Relaxed structures from a DFT study of Ru at the Σ7 (111) twist grain boundary in fcc Cu

They can include metastable forms and reference structures, such as a clean host or a free molecule. Learned potentials proposed many of the starting structures, and made any amorphous part.

A periodic cell (Cu272Ru), relaxed in r2SCAN with the first 42 atoms held:
273
Lattice="10.0342 5.7932 0 -10.0342 5.7932 0 0.9193 1.8469 27.0566" pbc="T T T"
Cu -2.649 2.04 0.041
Cu -4.966 2.892 0.038
Cu 1.723 2.892 0.038
Cu -0.711 3.716 0.015
Cu 5.978 3.716 0.015
Cu -7.898 6.226 0.034
Cu -1.209 6.226 0.034
Cu 5.481 6.226 0.034
Cu -5.994 7.833 0.041
Cu 0.696 7.833 0.041
Cu -1.621 8.685 0.038
Cu 2.634 9.509 0.015
Cu -0.296 1.278 0.087
Cu -3.052 4.601 0.088
Cu 3.637 4.601 0.088
Cu -5.489 5.315 0.107
Cu 1.201 5.315 0.107
Cu 7.89 5.315 0.107
Cu -3.64 7.071 0.087
Cu 3.049 7.071 0.087
Cu 0.293 10.394 0.088
Cu 1.228 2.668 24.914
Cu -2.705 5.989 24.91
Cu 3.984 5.988 24.91
Cu -4.551 7.746 24.891
Cu 2.138 7.746 24.891
Cu 8.828 7.746 24.891
Cu -2.117 8.461 24.914
Cu 4.572 8.461 24.914
Cu 0.64 11.782 24.91
Cu 3.565 3.552 24.982
Cu -0.69 4.374 24.962
Cu -5.063 5.232 24.956
Cu 1.626 5.232 24.956
Cu -6.964 6.836 24.963
Cu -0.274 6.836 24.963
Cu 6.415 6.836 24.963
Cu 0.22 9.345 24.982
Cu 6.91 9.345 24.982
Cu -4.034 10.167 24.962
Cu 2.655 10.167 24.962
Cu -1.718 11.024 24.956
Cu 2.634 1.784 2.12
Cu 0.252 2.629 2.112
Cu -2.137 3.433 2.108
Cu 4.553 3.433 2.108
Cu -4.52 4.264 2.135
Cu 2.169 4.263 2.134
Cu -6.938 5.095 2.114
Cu -0.249 5.094 2.115
Cu 6.441 5.095 2.116
Cu -9.314 5.939 2.13
Cu -2.624 5.94 2.129
Cu 4.065 5.94 2.131
Cu -5.02 6.749 2.133
Cu 1.67 6.748 2.133
Cu 8.359 6.747 2.132
Cu -0.71 7.577 2.119
Cu 5.979 7.577 2.12
Cu -3.092 8.423 2.11
Cu 3.597 8.423 2.111
Cu 1.208 9.225 2.107
Cu -1.174 10.056 2.134
Cu 1.202 1.511 4.183
Cu -1.185 2.333 4.18
Cu -3.571 3.157 4.184
Cu 3.118 3.158 4.183
Cu -5.965 3.992 4.182
Cu 0.724 3.991 4.183
Cu -1.669 4.814 4.18
Cu 5.021 4.814 4.181
Cu -4.053 5.645 4.19
Cu 2.636 5.643 4.19
Cu 9.325 5.644 4.19
Cu -6.446 6.468 4.184
Cu 0.244 6.468 4.184
Cu 6.933 6.469 4.185
Cu -2.143 7.303 4.182
Cu 4.547 7.304 4.183
Cu -4.528 8.128 4.18
Cu 2.16 8.128 4.18
Cu -0.226 8.95 4.183
Cu -2.62 9.784 4.182
Cu 1.678 10.607 4.179
Cu -0.232 1.227 6.246
Cu 1.68 2.881 6.246
Cu -0.711 3.708 6.242
Cu -3.099 4.534 6.247
Cu 3.589 4.534 6.247
Cu -5.486 5.363 6.248
Cu 7.891 5.363 6.247
Cu -7.877 6.19 6.243
Cu -1.189 6.19 6.243
Cu 5.5 6.191 6.244
Cu -3.576 7.021 6.247
Cu 3.112 7.021 6.244
Cu -5.964 7.845 6.245
Cu 0.725 7.844 6.246
Cu 7.414 7.845 6.249
Cu -1.665 8.673 6.243
Cu 5.024 8.675 6.245
Cu -4.055 9.503 6.244
Cu 2.635 9.503 6.245
Cu 0.246 10.327 6.243
Cu 1.203 5.362 6.25
Cu 0.241 2.604 8.308
Cu -2.146 3.427 8.314
Cu 4.543 3.426 8.309
Cu -4.533 4.25 8.312
Cu 2.157 4.25 8.314
Cu -6.917 5.086 8.306
Cu -0.231 5.082 8.306
Cu 6.459 5.086 8.306
Cu -2.622 5.91 8.304
Cu 4.065 5.912 8.301
Cu -5.008 6.739 8.313
Cu 1.683 6.739 8.312
Cu 8.371 6.739 8.311
Cu -7.397 7.564 8.308
Cu -0.711 7.562 8.306
Cu 5.978 7.565 8.309
Cu -3.104 8.397 8.307
Cu 3.587 8.397 8.309
Cu 1.198 9.22 8.308
Cu -1.188 10.043 8.304
Cu 0.723 11.703 8.3
Cu 1.192 1.499 10.355
Cu -1.192 2.326 10.385
Cu -3.581 3.134 10.386
Cu 3.109 3.132 10.383
Cu 0.723 3.977 10.376
Cu -1.656 4.807 10.363
Cu 5.029 4.808 10.355
Cu -4.051 5.615 10.365
Cu 2.637 5.616 10.366
Cu -6.427 6.459 10.38
Cu 0.262 6.456 10.371
Cu 6.951 6.463 10.372
Cu -2.156 7.29 10.357
Cu 4.535 7.292 10.361
Cu -4.539 8.12 10.381
Cu 2.152 8.121 10.381
Cu -0.239 8.923 10.373
Cu -2.622 9.772 10.367
Cu 4.07 9.771 10.375
Cu 1.692 10.599 10.352
Cu -0.706 11.407 10.356
Cu -3.033 4.488 12.415
Cu 3.653 4.485 12.412
Cu 7.911 5.335 12.448
Cu -7.877 6.234 12.385
Cu -1.18 6.245 12.388
Cu 5.511 6.239 12.385
Cu 9.761 6.944 12.406
Cu -3.619 6.953 12.409
Cu 3.072 6.953 12.406
Cu -1.715 8.669 12.441
Cu -4.034 9.515 12.44
Cu 0.31 10.272 12.387
Cu 1.632 2.87 12.454
Cu -0.684 3.717 12.454
Cu -5.466 5.332 12.463
Cu 1.223 5.331 12.46
Cu -5.967 7.84 12.476
Cu 0.729 7.837 12.467
Cu 7.414 7.843 12.48
Cu 4.979 8.667 12.457
Cu 2.662 9.511 12.452
Cu -2.668 9.877 14.542
Cu 0.273 1.657 14.638
Cu 2.635 2.401 14.595
Cu -1.745 3.25 14.589
Cu 0.691 4.08 14.568
Cu -3.663 4.962 14.637
Cu 3.025 4.963 14.632
Cu -5.499 6.588 14.59
Cu 1.186 6.58 14.582
Cu 7.866 6.584 14.586
Cu -3.077 7.44 14.648
Cu 3.605 7.443 14.645
Cu -0.71 8.168 14.567
Cu 5.973 8.192 14.601
Cu -5.092 9.055 14.58
Cu 1.597 9.054 14.584
Cu 4.034 9.872 14.572
Cu -0.303 10.784 14.595
Cu -1.238 5.667 14.66
Cu 5.446 5.687 14.664
Cu 2.126 11.48 14.662
Ru -1.226 9.593 16.649
Cu -0.272 3.005 16.667
Cu 2.116 3.801 16.663
Cu -2.193 4.622 16.693
Cu 4.492 4.629 16.691
Cu -6.455 5.467 16.675
Cu 0.231 5.461 16.67
Cu 6.892 5.479 16.673
Cu -4.086 6.303 16.688
Cu 2.61 6.301 16.685
Cu 9.296 6.328 16.678
Cu -8.38 7.122 16.689
Cu -1.693 7.087 16.693
Cu 4.993 7.124 16.693
Cu -6.006 7.944 16.675
Cu 0.713 7.929 16.672
Cu 7.378 7.947 16.679
Cu -3.646 8.784 16.669
Cu 3.077 8.794 16.67
Cu 5.463 9.596 16.668
Cu 1.181 10.434 16.688
Cu 1.167 2.71 18.739
Cu 3.553 3.533 18.746
Cu -0.741 4.371 18.743
Cu 5.946 4.367 18.745
Cu -5.038 5.191 18.746
Cu 1.651 5.191 18.74
Cu -6.955 6.843 18.747
Cu -0.26 6.845 18.746
Cu -4.573 7.676 18.746
Cu 2.132 7.675 18.744
Cu 8.816 7.685 18.743
Cu 4.514 8.504 18.744
Cu 2.609 10.159 18.747
Cu 0.691 11.812 18.748
Cu -3.135 3.534 18.75
Cu -2.656 6.014 18.754
Cu 4.04 6.018 18.751
Cu 6.426 6.85 18.751
Cu -2.188 8.493 18.758
Cu 0.224 9.323 18.762
Cu -1.697 10.998 18.756
Cu -1.697 3.262 20.811
Cu 0.697 4.095 20.806
Cu -3.607 4.916 20.817
Cu 3.084 4.916 20.813
Cu -1.218 5.742 20.811
Cu 5.471 5.739 20.811
Cu -5.525 6.575 20.81
Cu 1.168 6.577 20.806
Cu 7.856 6.579 20.813
Cu -3.134 7.397 20.812
Cu 3.56 7.4 20.806
Cu 10.247 7.4 20.802
Cu -7.436 8.229 20.812
Cu -0.746 8.228 20.818
Cu 5.944 8.229 20.816
Cu -5.042 9.053 20.81
Cu 1.651 9.053 20.818
Cu -2.65 9.887 20.812
Cu 4.042 9.887 20.81
Cu -0.261 10.711 20.819
Cu 2.123 11.534 20.81
Cu -0.247 2.997 22.859
Cu 2.134 3.827 22.887
Cu -2.165 4.632 22.884
Cu 4.524 4.63 22.885
Cu 0.217 5.475 22.876
Cu 6.905 5.476 22.878
Cu -4.095 6.303 22.868
Cu 2.596 6.305 22.862
Cu -8.387 7.114 22.868
Cu -1.697 7.113 22.869
Cu 4.993 7.113 22.867
Cu -6.011 7.958 22.88
Cu 0.679 7.957 22.883
Cu 7.369 7.96 22.885
Cu -3.593 8.79 22.863
Cu 3.099 8.789 22.866
Cu -1.211 9.62 22.89
Cu 5.479 9.62 22.889
Cu 1.179 10.424 22.887
Cu 3.558 11.268 22.876
Cu -0.748 12.099 22.864

A periodic cell (Cu272Ru), relaxed in r2SCAN with the first 42 atoms held:
273
Lattice="10.0342 5.7932 0 -10.0342 5.7932 0 0.9193 1.8469 27.0566" pbc="T T T"
Cu -2.649 2.04 0.041
Cu -4.966 2.892 0.038
Cu 1.723 2.892 0.038
Cu -0.711 3.716 0.015
Cu 5.978 3.716 0.015
Cu -7.898 6.226 0.034
Cu -1.209 6.226 0.034
Cu 5.481 6.226 0.034
Cu -5.994 7.833 0.041
Cu 0.696 7.833 0.041
Cu -1.621 8.685 0.038
Cu 2.634 9.509 0.015
Cu -0.296 1.278 0.087
Cu -3.052 4.601 0.088
Cu 3.637 4.601 0.088
Cu -5.489 5.315 0.107
Cu 1.201 5.315 0.107
Cu 7.89 5.315 0.107
Cu -3.64 7.071 0.087
Cu 3.049 7.071 0.087
Cu 0.293 10.394 0.088
Cu 1.228 2.668 24.914
Cu -2.705 5.989 24.91
Cu 3.984 5.988 24.91
Cu -4.551 7.746 24.891
Cu 2.138 7.746 24.891
Cu 8.828 7.746 24.891
Cu -2.117 8.461 24.914
Cu 4.572 8.461 24.914
Cu 0.64 11.782 24.91
Cu 3.565 3.552 24.982
Cu -0.69 4.374 24.962
Cu -5.063 5.232 24.956
Cu 1.626 5.232 24.956
Cu -6.964 6.836 24.963
Cu -0.274 6.836 24.963
Cu 6.415 6.836 24.963
Cu 0.22 9.345 24.982
Cu 6.91 9.345 24.982
Cu -4.034 10.167 24.962
Cu 2.655 10.167 24.962
Cu -1.718 11.024 24.956
Cu 2.634 1.785 2.119
Cu 0.251 2.631 2.112
Cu -2.137 3.435 2.109
Cu 4.552 3.434 2.109
Cu -4.52 4.264 2.133
Cu 2.169 4.265 2.134
Cu -6.938 5.096 2.115
Cu -0.249 5.097 2.116
Cu 6.441 5.097 2.115
Cu -9.314 5.942 2.13
Cu -2.624 5.941 2.128
Cu 4.065 5.942 2.131
Cu -5.02 6.75 2.134
Cu 1.669 6.749 2.132
Cu 8.358 6.75 2.132
Cu -0.71 7.579 2.119
Cu 5.979 7.579 2.119
Cu -3.093 8.424 2.111
Cu 3.596 8.424 2.111
Cu 1.208 9.228 2.108
Cu -1.175 10.058 2.135
Cu 1.201 1.515 4.183
Cu -1.185 2.338 4.181
Cu -3.573 3.161 4.184
Cu 3.116 3.16 4.183
Cu -5.965 3.994 4.181
Cu 0.723 3.995 4.182
Cu -1.669 4.819 4.179
Cu 5.021 4.818 4.181
Cu -4.053 5.647 4.189
Cu 2.635 5.647 4.19
Cu 9.324 5.648 4.189
Cu -6.447 6.472 4.183
Cu 0.243 6.473 4.185
Cu 6.932 6.473 4.184
Cu -2.143 7.307 4.181
Cu 4.547 7.308 4.183
Cu -4.529 8.131 4.181
Cu 2.159 8.13 4.18
Cu -0.227 8.954 4.183
Cu -2.622 9.788 4.183
Cu 1.676 10.611 4.179
Cu -0.233 1.233 6.245
Cu 1.678 2.887 6.246
Cu -0.713 3.716 6.244
Cu -3.1 4.539 6.247
Cu 3.589 4.538 6.245
Cu -5.488 5.369 6.246
Cu 1.201 5.368 6.248
Cu 7.89 5.369 6.249
Cu -7.879 6.196 6.241
Cu -1.189 6.196 6.244
Cu 5.501 6.196 6.244
Cu -3.576 7.025 6.244
Cu 3.112 7.025 6.246
Cu -5.966 7.85 6.245
Cu 0.724 7.85 6.249
Cu 7.412 7.85 6.246
Cu -1.666 8.679 6.243
Cu 5.023 8.679 6.247
Cu -4.056 9.508 6.246
Cu 2.633 9.507 6.241
Cu 0.244 10.332 6.245
Cu 0.237 2.613 8.305
Cu -2.147 3.434 8.314
Cu 4.541 3.434 8.31
Cu -4.535 4.258 8.308
Cu 2.154 4.258 8.31
Cu -6.921 5.092 8.302
Cu -0.232 5.094 8.31
Cu 6.459 5.093 8.311
Cu -2.623 5.917 8.303
Cu 4.066 5.914 8.302
Cu -5.007 6.746 8.308
Cu 1.68 6.744 8.312
Cu 8.369 6.748 8.312
Cu -7.401 7.57 8.305
Cu -0.711 7.571 8.31
Cu 5.978 7.57 8.309
Cu -3.103 8.404 8.305
Cu 3.583 8.404 8.308
Cu 1.197 9.227 8.309
Cu -1.191 10.05 8.309
Cu 0.72 11.71 8.299
Cu 1.185 1.511 10.348
Cu -1.195 2.337 10.387
Cu -3.585 3.142 10.381
Cu 3.104 3.142 10.378
Cu 0.721 3.988 10.374
Cu -1.658 4.815 10.362
Cu 5.031 4.813 10.363
Cu -4.051 5.622 10.361
Cu 2.636 5.623 10.366
Cu -6.425 6.469 10.365
Cu 0.26 6.47 10.381
Cu 6.95 6.47 10.378
Cu -2.157 7.3 10.359
Cu 4.533 7.297 10.354
Cu -4.537 8.131 10.377
Cu 2.147 8.127 10.38
Cu -0.239 8.936 10.383
Cu -2.622 9.778 10.375
Cu 4.066 9.779 10.369
Cu 1.686 10.607 10.353
Cu -0.71 11.417 10.36
Cu -3.038 4.496 12.412
Cu 3.65 4.497 12.411
Cu -5.47 5.337 12.449
Cu 5.504 6.249 12.387
Cu -7.87 6.253 12.358
Cu -1.189 6.252 12.39
Cu -3.627 6.965 12.403
Cu 3.064 6.967 12.405
Cu 9.762 6.961 12.405
Cu 4.975 8.671 12.448
Cu 2.656 9.52 12.442
Cu 0.314 10.293 12.41
Cu 1.631 2.881 12.453
Cu -0.687 3.731 12.456
Cu 1.219 5.34 12.463
Cu 7.911 5.339 12.459
Cu -5.966 7.856 12.464
Cu 0.721 7.851 12.481
Cu 7.412 7.851 12.476
Cu -1.711 8.676 12.456
Cu -4.031 9.522 12.453
Cu 4.036 9.85 14.547
Cu 0.254 1.644 14.643
Cu 2.627 2.385 14.594
Cu -1.75 3.251 14.588
Cu 0.691 4.071 14.571
Cu 3.026 4.944 14.638
Cu -3.663 4.95 14.639
Cu -5.492 6.589 14.562
Cu 1.183 6.576 14.592
Cu 7.866 6.579 14.587
Cu -3.066 7.431 14.64
Cu 3.61 7.418 14.645
Cu -0.711 8.184 14.598
Cu 5.972 8.174 14.591
Cu -5.088 9.045 14.582
Cu 1.603 9.036 14.585
Cu -2.657 9.865 14.566
Cu -0.332 10.744 14.63
Cu 2.079 11.461 14.619
Cu -1.232 5.669 14.663
Cu 5.457 5.667 14.66
Cu -0.276 2.996 16.67
Cu 2.116 3.796 16.667
Cu -2.183 4.625 16.695
Cu 4.503 4.632 16.691
Ru -6.461 5.46 16.659
Cu 0.229 5.456 16.675
Cu 6.918 5.456 16.671
Cu -4.056 6.31 16.687
Cu 2.603 6.29 16.688
Cu 9.29 6.297 16.684
Cu -8.4 7.125 16.686
Cu -1.68 7.112 16.692
Cu 5.004 7.106 16.69
Cu 0.693 7.935 16.678
Cu 7.387 7.933 16.676
Cu -5.993 7.967 16.673
Cu -3.616 8.789 16.666
Cu 3.072 8.756 16.671
Cu -1.233 9.585 16.664
Cu 5.486 9.568 16.666
Cu 1.135 10.409 16.684
Cu 1.168 2.71 18.744
Cu -3.126 3.522 18.75
Cu 3.557 3.536 18.749
Cu -0.736 4.36 18.747
Cu 5.95 4.36 18.742
Cu 1.653 5.187 18.745
Cu -0.26 6.838 18.75
Cu 6.43 6.838 18.745
Cu -4.564 7.673 18.742
Cu 2.123 7.669 18.746
Cu 8.82 7.672 18.742
Cu -2.179 8.496 18.74
Cu 4.515 8.497 18.742
Cu 0.205 9.318 18.747
Cu -1.692 10.979 18.74
Cu 0.693 11.806 18.748
Cu -5.021 5.181 18.762
Cu -2.645 6.013 18.755
Cu 4.038 6.018 18.75
Cu -6.954 6.854 18.763
Cu 2.596 10.144 18.759
Cu -1.695 3.256 20.812
Cu 0.698 4.09 20.81
Cu -3.599 4.912 20.823
Cu 3.086 4.915 20.815
Cu -1.217 5.737 20.814
Cu 5.472 5.738 20.81
Cu -5.521 6.573 20.813
Cu 1.168 6.571 20.81
Cu 7.859 6.571 20.806
Cu -3.131 7.398 20.803
Cu 3.56 7.399 20.804
Cu 10.251 7.395 20.803
Cu -7.435 8.23 20.819
Cu -0.746 8.225 20.813
Cu 5.945 8.226 20.812
Cu -5.042 9.05 20.809
Cu 1.645 9.046 20.817
Cu -2.648 9.884 20.806
Cu 4.042 9.882 20.814
Cu -0.259 10.705 20.812
Cu 2.125 11.53 20.817
Cu -0.246 2.994 22.86
Cu 2.135 3.827 22.892
Cu -2.162 4.627 22.89
Cu 4.525 4.628 22.884
Cu 0.216 5.473 22.877
Cu 6.906 5.474 22.875
Cu -4.092 6.304 22.865
Cu 2.598 6.305 22.862
Cu -8.387 7.112 22.869
Cu -1.699 7.112 22.867
Cu 4.993 7.112 22.868
Cu -6.01 7.957 22.883
Cu 0.677 7.954 22.885
Cu 7.369 7.956 22.88
Cu -3.592 8.789 22.862
Cu 3.098 8.788 22.863
Cu -1.21 9.618 22.886
Cu 5.48 9.618 22.89
Cu 1.179 10.421 22.887
Cu 3.561 11.267 22.879
Cu -0.748 12.096 22.863

A periodic cell (Cu272Ru), relaxed in r2SCAN with the first 42 atoms held:
273
Lattice="10.0342 5.7932 0 -10.0342 5.7932 0 0.9193 1.8469 27.0566" pbc="T T T"
Cu -2.649 2.04 0.041
Cu -4.966 2.892 0.038
Cu 1.723 2.892 0.038
Cu -0.711 3.716 0.015
Cu 5.978 3.716 0.015
Cu -7.898 6.226 0.034
Cu -1.209 6.226 0.034
Cu 5.481 6.226 0.034
Cu -5.994 7.833 0.041
Cu 0.696 7.833 0.041
Cu -1.621 8.685 0.038
Cu 2.634 9.509 0.015
Cu -0.296 1.278 0.087
Cu -3.052 4.601 0.088
Cu 3.637 4.601 0.088
Cu -5.489 5.315 0.107
Cu 1.201 5.315 0.107
Cu 7.89 5.315 0.107
Cu -3.64 7.071 0.087
Cu 3.049 7.071 0.087
Cu 0.293 10.394 0.088
Cu 1.228 2.668 24.914
Cu -2.705 5.989 24.91
Cu 3.984 5.988 24.91
Cu -4.551 7.746 24.891
Cu 2.138 7.746 24.891
Cu 8.828 7.746 24.891
Cu -2.117 8.461 24.914
Cu 4.572 8.461 24.914
Cu 0.64 11.782 24.91
Cu 3.565 3.552 24.982
Cu -0.69 4.374 24.962
Cu -5.063 5.232 24.956
Cu 1.626 5.232 24.956
Cu -6.964 6.836 24.963
Cu -0.274 6.836 24.963
Cu 6.415 6.836 24.963
Cu 0.22 9.345 24.982
Cu 6.91 9.345 24.982
Cu -4.034 10.167 24.962
Cu 2.655 10.167 24.962
Cu -1.718 11.024 24.956
Cu 2.633 1.784 2.119
Cu 0.252 2.629 2.11
Cu -2.137 3.432 2.107
Cu 4.551 3.432 2.108
Cu -4.521 4.263 2.133
Cu 2.169 4.263 2.135
Cu -6.939 5.095 2.115
Cu -0.249 5.095 2.113
Cu 6.439 5.095 2.113
Cu -9.315 5.94 2.13
Cu -2.626 5.94 2.13
Cu 4.064 5.94 2.129
Cu -5.021 6.748 2.132
Cu 1.668 6.748 2.131
Cu 8.357 6.747 2.131
Cu -0.711 7.577 2.118
Cu 5.978 7.578 2.118
Cu -3.094 8.423 2.111
Cu 3.596 8.423 2.111
Cu 1.207 9.226 2.107
Cu -1.176 10.056 2.133
Cu 1.2 1.511 4.183
Cu -1.186 2.332 4.177
Cu -3.572 3.159 4.181
Cu 3.116 3.157 4.184
Cu -5.967 3.993 4.181
Cu 0.723 3.991 4.181
Cu -1.67 4.815 4.177
Cu 5.019 4.815 4.179
Cu -4.056 5.644 4.189
Cu 2.634 5.644 4.188
Cu 9.323 5.643 4.188
Cu -6.448 6.469 4.184
Cu 0.241 6.468 4.182
Cu 6.928 6.47 4.181
Cu -2.145 7.304 4.18
Cu 4.544 7.304 4.181
Cu -4.532 8.127 4.18
Cu 2.158 8.128 4.178
Cu -0.229 8.95 4.181
Cu -2.624 9.785 4.18
Cu 1.674 10.608 4.178
Cu -0.234 1.224 6.245
Cu 1.677 2.88 6.247
Cu -0.714 3.706 6.237
Cu -3.101 4.535 6.245
Cu 3.586 4.533 6.246
Cu -5.49 5.364 6.249
Cu 1.199 5.362 6.246
Cu 7.885 5.364 6.241
Cu -7.88 6.19 6.242
Cu -1.192 6.191 6.239
Cu 5.495 6.191 6.244
Cu -3.579 7.021 6.244
Cu 3.11 7.02 6.242
Cu -5.967 7.844 6.247
Cu 0.722 7.844 6.242
Cu 7.411 7.845 6.243
Cu -1.67 8.674 6.241
Cu 5.022 8.676 6.24
Cu -4.06 9.502 6.244
Cu 2.632 9.503 6.24
Cu 0.242 10.327 6.242
Cu 0.237 2.601 8.306
Cu -2.151 3.424 8.304
Cu 4.538 3.426 8.311
Cu 2.15 4.25 8.311
Cu -4.535 4.252 8.307
Cu -6.922 5.083 8.308
Cu -0.236 5.08 8.298
Cu 6.453 5.085 8.306
Cu -2.625 5.912 8.302
Cu 4.06 5.91 8.303
Cu -5.01 6.74 8.312
Cu 1.678 6.737 8.305
Cu 8.366 6.739 8.306
Cu -7.402 7.562 8.309
Cu -0.716 7.564 8.301
Cu 5.976 7.563 8.302
Cu -3.107 8.399 8.308
Cu 3.586 8.396 8.3
Cu 1.197 9.22 8.303
Cu -1.195 10.048 8.3
Cu 0.72 11.701 8.302
Cu 1.186 1.495 10.358
Cu -1.2 2.327 10.378
Cu -3.586 3.131 10.375
Cu 3.102 3.132 10.383
Cu 0.719 3.973 10.374
Cu -1.666 4.798 10.351
Cu 5.024 4.808 10.36
Cu -4.052 5.618 10.363
Cu 2.63 5.613 10.365
Cu 0.249 6.447 10.358
Cu -6.43 6.459 10.378
Cu 6.948 6.461 10.371
Cu -2.161 7.295 10.355
Cu 4.538 7.292 10.351
Cu -4.543 8.123 10.385
Cu 2.16 8.122 10.366
Cu -0.25 8.94 10.362
Cu -2.63 9.775 10.373
Cu 4.07 9.774 10.372
Cu 1.687 10.599 10.359
Cu -0.715 11.415 10.357
Cu -3.055 4.476 12.407
Cu 3.645 4.48 12.413
Cu -7.873 6.243 12.388
Cu -1.227 6.209 12.378
Cu 5.513 6.233 12.382
Cu 3.102 6.939 12.405
Cu -3.63 6.961 12.409
Cu 9.751 6.971 12.403
Cu 0.299 10.323 12.408
Cu 1.629 2.869 12.457
Cu -0.693 3.716 12.453
Cu -5.468 5.336 12.463
Cu 1.213 5.321 12.474
Cu 7.908 5.339 12.463
Cu -5.97 7.842 12.481
Ru 0.718 7.84 12.486
Cu 7.407 7.842 12.479
Cu -1.722 8.674 12.463
Cu 4.977 8.663 12.455
Cu -4.036 9.517 12.454
Cu 2.669 9.519 12.46
Cu 0.269 1.637 14.645
Cu 2.633 2.395 14.6
Cu -1.743 3.255 14.591
Cu 0.692 4.069 14.579
Cu -3.652 4.962 14.636
Cu 3.037 4.955 14.644
Cu -5.502 6.582 14.593
Cu 1.196 6.57 14.633
Cu 7.875 6.582 14.593
Cu -0.721 8.188 14.626
Cu 5.976 8.189 14.6
Cu -5.087 9.047 14.591
Cu 1.602 9.058 14.613
Cu -2.657 9.871 14.576
Cu 4.042 9.872 14.576
Cu -0.317 10.749 14.646
Cu -1.218 5.682 14.669
Cu 5.458 5.681 14.664
Cu -3.08 7.435 14.652
Cu 3.609 7.441 14.652
Cu 2.117 11.476 14.671
Cu -0.272 2.995 16.67
Cu 2.12 3.801 16.669
Cu -2.185 4.631 16.692
Cu 4.505 4.629 16.694
Cu -6.459 5.461 16.676
Cu 0.229 5.456 16.692
Cu 6.919 5.464 16.674
Cu -4.083 6.303 16.689
Cu 2.613 6.299 16.705
Cu 9.297 6.303 16.688
Cu -8.378 7.118 16.695
Cu -1.692 7.115 16.706
Cu 5 7.116 16.692
Cu -5.995 7.944 16.682
Cu 0.695 7.943 16.693
Cu 7.383 7.944 16.679
Cu -3.614 8.79 16.672
Cu 3.078 8.792 16.682
Cu -1.228 9.595 16.679
Cu 5.467 9.592 16.666
Cu 1.16 10.427 16.707
Cu 1.17 2.712 18.742
Cu -3.132 3.533 18.746
Cu 3.558 3.534 18.749
Cu 5.953 4.366 18.744
Cu -5.035 5.189 18.742
Cu -6.948 6.843 18.748
Cu 6.431 6.845 18.746
Cu -4.559 7.678 18.745
Cu 8.818 7.678 18.742
Cu 4.518 8.503 18.746
Cu -1.69 10.987 18.748
Cu -0.74 4.362 18.751
Cu 1.656 5.189 18.753
Cu -2.651 6.016 18.757
Cu 4.044 6.017 18.759
Cu -0.259 6.844 18.756
Cu 2.13 7.678 18.751
Cu -2.175 8.504 18.75
Cu 0.213 9.326 18.755
Cu 2.609 10.16 18.753
Cu 0.696 11.815 18.758
Cu -1.698 3.259 20.813
Cu 0.698 4.093 20.811
Cu -3.606 4.914 20.817
Cu 3.087 4.917 20.819
Cu -1.217 5.74 20.816
Cu 5.475 5.74 20.815
Cu -5.519 6.576 20.808
Cu 1.17 6.576 20.814
Cu 7.859 6.577 20.809
Cu -3.129 7.4 20.809
Cu 3.561 7.401 20.808
Cu 10.25 7.403 20.807
Cu -7.433 8.228 20.813
Cu -0.744 8.228 20.818
Cu 5.948 8.228 20.814
Cu -5.04 9.054 20.811
Cu 1.649 9.054 20.815
Cu -2.647 9.888 20.81
Cu 4.044 9.887 20.811
Cu -0.259 10.71 20.818
Cu 2.127 11.534 20.816
Cu -0.247 2.998 22.864
Cu 2.136 3.827 22.888
Cu -2.164 4.63 22.886
Cu 4.526 4.63 22.887
Cu 0.218 5.475 22.878
Cu 6.908 5.476 22.878
Cu -4.092 6.305 22.865
Cu 2.599 6.306 22.866
Cu -8.385 7.114 22.869
Cu -1.696 7.113 22.87
Cu 4.994 7.114 22.868
Cu -6.009 7.958 22.882
Cu 0.68 7.958 22.883
Cu 7.369 7.958 22.884
Cu -3.591 8.79 22.862
Cu 3.099 8.791 22.864
Cu -1.21 9.62 22.889
Cu 5.48 9.62 22.89
Cu 1.181 10.424 22.889
Cu 3.562 11.269 22.876
Cu -0.747 12.099 22.863
